Calculated properties

## ScNbO4 (space group P-4m2)
PET-OMat-S (machine-learned potential) results
atomic volume: 11.0 Å3/atom